Compound	Space group	Case	Functional	Result
MgScZr	P3m1	-	HSE12	elastic stiffness constant C33 146.8 GPa; elastic stiffness constant C44 33.70 GPa; Poisson's ratio (Hill) 0.230; speed of sound (longitudinal, polycrystalline) 5.506 km s⁻¹; aggregate shear-wave velocity VS 3.261 km s⁻¹; Debye characteristic temperature from elastic data 372.7 K
Ca3SnSe4	P4/mmm	at 2 GPa	DFT (r2SCAN)	calculated Eg 0.45 eV
Zr3AuAl3Si2	P-62m, no. 189	-	HSE12s+SOC	electronic density of states near the Fermi level (within about 0.2 eV) 0.433 states/eV per atom
ZnInAlSe3Te	P1, no. 1	-	DFT (r2SCAN)	crystallographic density Dx 4.938 g/cc; mean nearest-neighbor separation 2.480 Å; lattice constant a 5.713 Å; b-axis length 5.729 Å; c 7.043 Å; mean distance d_avg of the 4 nearest atoms from the In site 2.655 Å